At the LAK on r²SCAN geometries level, an O atom (bonded to 1 In, 1 Ga and 2 Zn; 2.71 Å from the defect) at an O vacancy holding one H (charge +1; as H on metal; the missing O was bonded to 1 Ga and 3 Zn; nearest metals Ga at 1.9 Å, Zn at 2.1 Å, Zn at 2.7 Å, Zn at 3.3 Å and Zn at 3.4 Å) in amorphous InGaZnO4 of low density (5.53 g/cm³) (remark: such values missed their lab check; a learned potential made the glass) shows a quadrupole coupling C_Q of ¹⁷O of 2.65 MHz.